Simulation summary

According to r2SCAN with HSE06 band edges, a silver-for-yttrium substitution (Ag_Y) in rhombohedral yttrium oxyfluoride (under the most favourable growth conditions for the dopant, Δμ_Ag = 0 eV and Δμ_Y = -8.27 eV relative to the elemental phases) (remark: not checked against measurements) has a formation energy with Fermi level at valence band top (charge +2) of 1.13 eV, a formation energy with Fermi level at valence band top (charge +1) of 2.33 eV, a formation energy with Fermi level at valence band top (charge 0) of 3.35 eV, a formation energy with Fermi level at valence band top (charge -1) of 5.07 eV, a formation energy with Fermi level at valence band top (charge -2) of 7.79 eV and a formation energy with Fermi level in mid gap of 1.16 eV.
According to DFT (r2SCAN), a Ga atom (bonded to 4 O; 3.48 Å from the defect) at interstitial H (charge -1; as H on metal; nearest metals Zn at 1.7 Å, Zn at 1.8 Å, Zn at 1.9 Å, Ga at 3.5 Å and In at 3.5 Å) in amorphous indium gallium zinc oxide with an atomic ratio of In:Ga:Zn = 2:1:3 (remark: not checked against measurements; a learned potential made the glass; usually not the lowest form at this charge; includes a lasting rearrangement of the glass; without the cell's charged background, about 0.2 eV higher per unit of positive charge; with the core hole its sign may differ) has an initial-state Ga 1s binding-energy shift (relative to its element's mean in the defect-free film) of -0.27 eV and an initial-state Ga 1s binding-energy shift (relative to the same atom without the defect) of 0.06 eV.
According to LC-ωPBE-D3(BJ)/SMD//B3LYP-D4, the cleavage of the Sn–O bond by H₃PO₄ in water for the Sn(OH)₃-OSn(OH)₃ cluster model of SnO₂ (no extra explicit waters, [etchant] = 1 mol/L, route where the incoming group first coordinates the metal) (remark: this method missed its lab check; the change with temperature is unreliable; the metal has fewer neighbors than in many solids, so may react far more easily than its film; the metal may hold too few waters; ωB97M-V's barriers on metals are below measured ones; forms with a further bridge, which can be much lower, were left out) has a log10 of the Eyring rate per bond in s⁻¹ (80 °C, 1 mol/L of etchant) of 5.7 and a log10 of the Eyring rate per bond in s⁻¹ (160 °C, 1 mol/L of etchant) of 7.0.
According to HISS + one-dimensional multiphonon theory with HSE06 coupling, a vacancy of Ga in zinc-blende GaSb (F-43m) (net spin 1 μB at charge -2 and 0 μB at charge -3) (remark: from an extrapolated curve; other routes probably dominate; such values missed their lab check badly, and real capture can be far faster) has a direct multiphonon capture cross-section at 300 K (hole capture at charge -3) of 2.2e-22 cm².
According to harmonic transition-state theory on optB88-vdW//rev-vdW-DF2, the reaction Ir(EtCp)(cod)* → Ir(cyclo[C(CHCH3)CHCHCHCH])(cod)* + H* on Ir(211) precovered with 7.7 O per nm² (1.82 nm² cell, cod: 1,5-cyclooctadiene) (remark: the same calculation in rev-vdW-DF2 missed its lab check on clean surfaces' barriers; may be too fast, as any rise to the separated fragments isn't counted) has a log10 of the forward rate constant in s⁻¹ (200 °C) of 0.4, a log10 of the forward rate constant in s⁻¹ (300 °C) of 2.6 and a log10 of the forward rate constant in s⁻¹ (400 °C) of 4.2.
According to harmonic transition-state theory on r2SCAN+rVV10//rev-vdW-DF2, the reaction Ru(Me-amd)2(CO)2* → Ru(Me-amd)2(CO)* + CO* on Ru(0001) precovered with 5.7 CO per nm² (1.59 nm² cell, Me-amd: N,N'-dimethylacetamidinate) (remark: the same calculation in rev-vdW-DF2 missed its lab check on clean surfaces' barriers; may be too fast, as any rise to the separated fragments isn't counted) has a log10 of the forward rate constant in s⁻¹ (200 °C) of 9.5, a log10 of the forward rate constant in s⁻¹ (300 °C) of 10.2, a log10 of the forward rate constant in s⁻¹ (400 °C) of 10.8 and a log10 of the reaction probability per collision from the gas (300 °C, if the layer doesn't block it) of 0.0.
At the transition-state theory with Eckart tunneling on ωB97M-V//ωB97X-D3(BJ) level, the reaction of SnCl₃F with HF to form SnCl₂F₂ and HCl in the gas phase (remark: this method missed its lab check on rates) shows a log10 of the rate constant in cm³ molecule⁻¹ s⁻¹ (100 °C, high-pressure limit) of -21.0, a log10 of the rate constant in cm³ molecule⁻¹ s⁻¹ (200 °C, high-pressure limit) of -19.3, a log10 of the rate constant in cm³ molecule⁻¹ s⁻¹ (300 °C, high-pressure limit) of -18.2 and a log10 of the rate constant in cm³ molecule⁻¹ s⁻¹ (400 °C, high-pressure limit) of -17.4.
According to rev-vdW-DF2, SiCl₄ on Si-terminated IrSi(011) (cell axes b < a < c) pre-covered with 10.2 P/nm² (lateral cell area: 1.57 nm²) has a longest Cl-Si bond length within the adsorbate of 2.04 Å.
At the DFT (PBEsol) level, the band of the bend of OH bonded to two Hf (the 3rd highest in wavenumber of 3 such; one mode per cell) at the reacting site before the step O-H* + O-HfCl3* → (O)2HfCl2* + HCl (earlier: HfCl4 binds at O-H and loses Cl as HCl) on hydroxylated m-HfO₂(1̄11) with 2.3 terminal and 2.3 bridging OH groups per nm² (A_cell = 1.3 nm²) (remark: not checked against measurements) shows an infrared intensity (per cell, field normal to the surface) of 67 km/mol.
At the PBE0-D3(BJ)/SMD//B3LYP-D4 level, the aqueous cleavage of the Ge-H bond of GeH(SiH3)2-H (a cluster model of SiGe) by HF2⁻ with NH4⁺ (3 further explicit waters, etchant at 1 mol/L, its parts already together, direct path with no adduct) (remark: this method missed its lab check) shows a Gibbs energy of the reactant complex relative to the separated reactants (25 °C) of 26.5 kJ/mol, a Gibbs energy of the transition state relative to the separated reactants (Ge-F forms, Ge-H breaks and H transfer, 25 °C) of 132.1 kJ/mol and a Gibbs energy of the product complex relative to the separated reactants (25 °C) of 38.6 kJ/mol.
According to HSE06 on r2SCAN geometries, an O atom (bonded to 3 In and 1 Ga; 3.23 Å from the defect) at an O vacancy holding two H (charge 0; as two H on metals; the missing O was bonded to 2 In and 1 Ga; nearest metals Ga at 1.9 Å, In at 2.0 Å, In at 2.1 Å, In at 3.4 Å and In at 3.8 Å) in amorphous In-Ga-O with In:Ga = 2:1 (remark: such values missed their lab check; a learned potential made the glass; the structure isn't a minimum in HSE06; includes a lasting rearrangement of the glass) has a quadrupole coupling C_Q of ¹⁷O of 1.45 MHz.
According to r2SCAN with half a core hole, an O atom (of a hydroxyl; neighbours Ga at 1.93 Å (which has 4 O), Zn at 2.00 Å (4 O), Ga at 2.29 Å (5 O); H at 0.968 Å; 0.97 Å from the defect) at interstitial H (charge +1; as a hydroxyl; nearest metals Ga at 2.5 Å, Zn at 2.5 Å, Ga at 2.7 Å, Ga at 3.4 Å and In at 3.4 Å) in amorphous phase of InGaZnO₄ (270 K/ps quench) (broadening width 1 eV, energies corrected to reproduce the experimental peak in ZnO) (remark: not checked against measurements; a learned potential made the glass) has a peak cross-section of the O K-edge absorption (1st of 3 peaks) of 1.51 Mb, a peak cross-section of the O K-edge absorption (2nd of 3 peaks) of 0.94 Mb and a peak cross-section of the O K-edge absorption (3rd of 3 peaks) of 0.49 Mb.
According to HSE06 on r2SCAN geometries, an O atom (bonded to 4 Zn; 2.93 Å from the defect) at an O vacancy with one H 2.9 Å away (charge -1; as H on metal; the missing O was bonded to 1 Ga and 2 Zn; the metals nearest to the vacant site are Ga at 1.5 Å, Zn at 1.7 Å, Zn at 1.8 Å, Zn at 2.7 Å and Ga at 3.3 Å) in amorphous indium gallium zinc oxide with an atomic ratio of In:Ga:Zn = 1:3:6 (remark: such values missed their lab check; a learned potential made the glass; metals trap two of the electrons, and in HSE06 such forms are almost never as stable as charge +1) has a quadrupole coupling C_Q of ¹⁷O of 2.46 MHz.
According to r2SCAN with semicore states, an O atom (bonded to 3 In and 1 Ga at 1.93 to 2.46 Å) in amorphous In-Ga-O with In:Ga = 3:1 (pristine structure from quench run 6) (remark: such values missed their lab check; a learned potential made the glass; the sign means little, as η is near 1) has a quadrupole coupling C_Q of ¹⁷O of -3.00 MHz.
According to DFT (r2SCAN), a rhenium-for-gallium substitution (Re_Ga) in beta-gallium oxide (C2/m) (4-fold O-coordinated Ga site, mean distance 1.84 Å, total magnetic moment 0 μB for q = +4 and 1 μB for q = +3, metastable configuration for q = +3) has a mass-weighted displacement ΔQ between the charge states (+4/+3) of 10.14 amu^½ Å and a largest displacement of an atom between the charge states (+4/+3) of 0.63 Å.
At the HSE06 (partly with r2SCAN force constants) + T-matrix and Boltzmann transport level, a zirconium-for-gallium substitution (Zr_Ga) in cubic gallium arsenide (charge state q = 0, spin S = 1/2, defect density 1×10²⁰ cm⁻³) (remark: the same calculation in r2SCAN missed its lab check; leaves out scattering by the defect's spin or reorientation; from a small supercell, whose images affect the defect strongly) shows a lattice thermal conductivity at 300 K (with only the defect's mass change) of 44.0 W/(m K) and a lattice thermal conductivity at 300 K (with only the defect's force-constant change) of 20.7 W/(m K).
According to hybrid DFT (HSE06), Cu on Zn's site next to a vacancy of O in wurtzite ZnO (P63mc) (net spin 1 μB at charge +2 and 0 μB at charge +1) has a transition level above valence band (+2/+1) of 1.63 eV and a transition level below conduction band (+2/+1) of 0.92 eV.
At the DD-PBE0 on HSE06 geometries level, a palladium-for-indium substitution (Pd_In) in bixbyite indium oxide (charge 0, spin 1/2, on the In site with 6 O at a mean 2.18 Å, about Ci symmetry, nucleus: In with 6 O at 2.14 to 2.24 Å, 3.35 Å from the atom with the most spin, mean of 2 alike, the higher in axial coupling's size of 2 such) (remark: the sign means little, as η is near 1) shows a quadrupole coupling eQVzz/h of ¹¹⁵In of -74.7 MHz.
According to r2SCAN+rVV10, Cp2Ru on the bare (100) surface of TaC (molecularly adsorbed at 0.78 per nm²) (remark: partly dissociated, with a bond stretched by over 18%) has a shortest bond from adsorbate Ru to surface Ta of 2.77 Å, a shortest bond from adsorbate C to surface Ta of 2.44 Å, a shortest bond from adsorbate Ru to surface C of 2.02 Å, a shortest bond from adsorbate H to surface Ta of 1.97 Å, a largest change in Ru-C bond length on adsorption of 1.834 Å and a largest change in C-C bond length on adsorption of -0.073 Å.
According to r2SCAN+rVV10, centrosymmetric orthorhombic (Pbcn) HfO₂ with Y dopants on 6.25% and V dopants on 6.25% of the metal sites (fully relaxed Hf₂₈Y₂V₂O₆₄ supercell, one special quasi-random structure) has a volume per cation site of 36.26 Å³.
According to r2SCAN+rVV10, the etch step (*N)2SiF2 + H(g) → (*N)SiF2• + *NH (H• breaking the Si-N back bond, from the N side; once the site has reacted with 1 HF) on amorphous Si₃N₄ surface with 4.3 F/nm² and 4.3 NH/nm² (starting coordination of one Si at the site: 2 F at 1.58, 1.58 Å + 2 N at 1.72, 1.74 Å, scissile bond 1.74 Å, A_cell = 1.16 nm²) (remark: its edge-sharing tetrahedra may be unusually reactive; one patch of a glass that a learned potential made; one site of one small amorphous model; the surface is metastable, as it has a lower form) has a zero-point correction to the reaction energy (from the separated reactants to the product) of 0.27 eV.
According to r2SCAN+rVV10, the reaction AsH3(g) + Cl* → AsH2* + HCl(g) (exchange with a surface group; the molecule's H atom bonds to the surface group's Cl atom, and the rest of the molecule stays on the surface) at a surface Ga atom on otherwise clean GaP(110) (a neighbouring P bears H, 1.25 nm² cell) has a H-Cl distance at the transition state (a bond that the reaction forms) of 1.31 Å, a As-H distance at the transition state (a bond that the reaction breaks) of 2.86 Å and a Ga-Cl distance at the transition state (a bond that the reaction breaks) of 2.79 Å.
At the rev-vdW-DF2 level, CH₃ adsorbed on Si-terminated MnP-structured RhSi(011) (b < a < c) precovered with 10.1 F nm⁻² (lateral cell area: 1.58 nm²) (remark: the surface itself rearranges; the layer rearranges into a higher form than its reference, and a lower one may exist; an adsorbed state may be short-lived; the layer has a lower arrangement that the search missed; may include a further rebuilding of the surface) shows a net Bader charge on the adsorbate of -0.55 e, a work function change on adsorption of -0.22 eV and a highest harmonic wavenumber of the adsorbate of 3035 cm-1.
According to r2SCAN+rVV10//rev-vdW-DF2, solid Pb(C15H27Si)2 (C15H27Si has SMILES Cc1c(C)c([Si](C)(C)C(C)(C)C)[c-](C)c1C) (molecular solid, space group P21/c, 2 f.u. per primitive cell, ordered approximation to the disordered crystal) (remark: the same calculation in rev-vdW-DF2 missed its lab check on differences between like compounds) has a static sublimation energy (no vibrations) of 168.2 kJ/mol and a sublimation enthalpy at 298 K (estimated as the static energy minus 2RT) of 163.2 kJ/mol.
According to r2SCAN + one-dimensional multiphonon theory with HSE06 coupling, a missing oxygen atom (V_O) in zircon-type ZrSiO₄ (M_tot = 1 μ_B at q = +1, M_tot = 0 μ_B at q = 0) (remark: one charge is never the lowest (negative U); other routes probably dominate; such values missed their lab check badly, and real capture can be far faster) has a direct multiphonon capture cross-section at 300 K (electron capture at charge +1) of 2.5e-19 cm² and a direct multiphonon capture cross-section at 300 K (hole capture at charge 0) of 7.7e-21 cm².
According to PBEsol on HSE06 geometries, the iridium interstitial (Irᵢ) in alpha-quartz silica (charge +2, spin 1/2, about C1 symmetry, nucleus: O with 2 Si at 1.61 to 1.62 Å, 3.5 Å from the atom with the most spin) has an isotropic ¹⁷O hyperfine coupling a of -1.62 MHz, an axial ¹⁷O hyperfine coupling b (A∥ = a + 2b) of -1.11 MHz, a quadrupole coupling eQVzz/h of ¹⁷O of -5.10 MHz and a net spin on the atom (in its Voronoi cell) of 0.011 electrons.
According to r2SCAN+rVV10//rev-vdW-DF2, N(CH₃)₂* on Al/Co-terminated CoAl(110) precovered with 14.3 Al*/nm² (lateral cell area: 0.91 nm²) (remark: the same calculation in rev-vdW-DF2 missed its lab check on clean surfaces; the slab's lower magnetic state isn't used) has a formation energy (against CH4(g), NH3(g) and H2(g)) of 0.63 eV and a change in adsorption energy from the clean surface (positive if weaker) of -0.65 eV.
At the PBEsol ΔSCF on r2SCAN geometries level, a rhenium-for-gallium substitution (Re_Ga) in hexagonal gallium nitride (charge +4, atom: Ga with 4 N at 1.90 to 2.14 Å, 3.3 Å from the defect) (remark: such values missed their lab check, which had only other elements) shows a core-level Ga 2p binding-energy shift (relative to the perfect crystal) of 1.74 eV.
At the PBEsol on r2SCAN+rVV10 geometries level, a free-standing (111) film of 5 cation layers cut from non-polar orthorhombic (Pbcn) Hf0.5Zr0.5O2 (indexed on a 4.9 × 5.7 × 5.2 Å cell, Hf and Zr in alternate planes, with 2 × (O replaced by NH) on each face per 48 Å² cell) (remark: not checked against measurements; the bare film is only metastable; it may have no barrier to the lower form; only metastable) shows an energy change from the bare film (per O replaced by NH, taking up NH3 and giving off H2O, negative if favorable) of 1.126 eV.
According to rev-vdW-DF2, (CH₃)₃CNH₂ on C₆H₆-precovered Mo(110) (1.7 C₆H₆/nm²) (lateral cell area: 1.75 nm²) has a net Bader charge on the adsorbate of -0.04 e, a work function change on adsorption of -0.38 eV and a highest harmonic wavenumber of the adsorbate of 3315 cm-1.
At the r2SCAN+rVV10 level, MoF₆ adsorbed on monolayer WS₂ (freestanding) (molecularly adsorbed at 0.72 per nm²) (remark: the gap nearly closes, so it's sensitive to the cell and method) shows a deformation energy of the surface of 0.00 eV, a deformation energy of the adsorbate of 0.00 eV, an interaction energy of the deformed adsorbate and surface of -0.34 eV and a nonlocal dispersion term of the adsorption energy of -0.23 eV.
According to G0W0@ωB97X-D3(BJ)//ωB97X-D3(BJ), gaseous ScCl2(SMe) (name: dichloro(methanethiolato)scandium) (remark: not checked against measurements) has a binding energy of occupied level 1 (counted from the highest, with levels of like energy grouped) of 9.7 eV, a binding energy of occupied level 2 (counted from the highest, with levels of like energy grouped) of 10.3 eV, a binding energy of occupied level 3 (counted from the highest, with levels of like energy grouped) of 11.7 eV, a binding energy of occupied level 4 (counted from the highest, with levels of like energy grouped) of 12.1 eV, a binding energy of occupied level 5 (counted from the highest, with levels of like energy grouped) of 12.5 eV and a binding energy of occupied level 6 (counted from the highest, with levels of like energy grouped) of 12.9 eV.